Computed values

* hexagonal ScRbCl₃ (P6₃/mmc, No. 194): HSEsol net moment 0.00 μB/atom